## YbZnSn [P6₃mc], (101̄0) slab, 11.9 Å thick
PBEsol results
remark: doubtful
D(E) averaged from about 0.2 eV below to about 0.2 eV above EF: 2.937 states/eV per atom